| Compound | Functional | Remark | Result |
|---|---|---|---|
| cubic Si(100) on an orthorhombic Gd3NbO7(010) substrate | r2SCAN+rVV10 with HSE06 band edges | 4f levels left out | Ev(Si) - Ev(Gd3NbO7) 2.96 eV; Ec(Si) - Ec(Gd3NbO7) -0.18 eV |
| tetragonal CuAl2(110)/cubic LiI(100) contact | r2SCAN+rVV10 with HSE06 band edges | this method failed a lab check: a barrier's change between two metals on one substrate | φBn 2.78 eV; φBp 2.19 eV |
| tetragonal In(101)/monoclinic InGa3N4(010) [wurtzite (11-20)] contact | r2SCAN+rVV10 with HSE06 band edges | this method failed a lab check: a barrier's change between two metals on one substrate | φBn 0.40 eV; φBp 1.78 eV |
| tetragonal CuMnAs(001)/tetragonal Ga2AsP(100) [zincblende (110)] contact | r2SCAN+rVV10 with HSE06 band edges | this method failed a lab check: a barrier's change between two metals on one substrate | φBn 1.15 eV; φBp 0.61 eV |